Mo5MgS8 [No. 216] by GFN1-xTB (tight binding) (remark: without LO-TO splitting) → top zone-centre optical mode 477 cm^-1
GeGaBiSe [P3m1] by DFT (LDA) (remark: doubtful: the gap is so narrow that the bands may be crossed or inverted) → theoretical lowest direct band-gap energy E_dir 0.432 eV
Cd3Zn5S6Te2 [P3m1], +1.6% biaxial strain in the (0001) plane by Stillinger-Weber (force field) → E_strain 6.390 meV/atom, avg. in-plane stress (+ = tension) 2.590 GPa
GaWCl6 [No. 216] by WC → average volume per atom 26.3 A^3/atom